gaseous MoBr2(CO)4⁻, doublet, anion of: dibromotetracarbonylmolybdenum; ωB97X-D3(BJ); Hirshfeld charge on Mo 0.22 e; q_Hirshfeld per Br atom -0.38 e; min. signed Hirshfeld charge on one CO ligand -0.14 e; highest sum of the C and O Hirshfeld charges within one carbonyl ligand -0.09 e; Hirshfeld atomic spin population of molybdenum 0.58; unpaired spin population on each bromine from Hirshfeld analysis 0.08
amorphous multicomponent oxide with In, Ga and Zn cations in a mole ratio of 3:1:1, O atom (bonded to 1 In and 2 Zn; 3.91 Å from the defect) at interstitial H (charge -1; as H on metal; nearest metals In at 1.8 Å, Ga at 1.9 Å, In at 2.8 Å, In at 3.0 Å and In at 3.2 Å); r²SCAN (remark: such values missed their lab check; a learned potential made the glass; usually not the lowest form at this charge); ¹⁷O QCC (C_Q) 3.51 MHz; quadrupole asymmetry parameter η 0.14
Langmuir–Hinshelwood step SiBr* + H* → HBr* + Si* on Si-terminated NbSi2(10-12); harmonic transition-state theory on optB88-vdW//rev-vdW-DF2 (remark: the same calculation in rev-vdW-DF2 missed its lab check on barriers; the saddle has no imaginary mode on a rigid slab); log10 of the site-normalized forward rate constant in s⁻¹ at unit coverages, 200 °C -6.9; log10 of the site-normalized forward rate constant in s⁻¹ at unit coverages, 300 °C -3.4; log10 of the site-normalized forward rate constant in s⁻¹ at unit coverages, 400 °C -0.9; log10 kb (s⁻¹ per site, unit coverages) at 300 °C 8.7
SiH2Cl2 on the (0001) face of hydroxylated hexagonal La2O3 with 10.0 OH/nm², coverage 0.83 per nm², reacted: split into SiH2 (on O) and 2 × Cl (on La), 2 Si-Cl bonds opened; ωB97M-V//r2SCAN+rVV10 (remark: not checked against measurements; one of several forms of this termination; the surface is metastable, as it has a lower form; other products may be lower); reactive adsorption energy E_ads vs. gas-phase adsorbate (more negative = stronger binding) -3.28 eV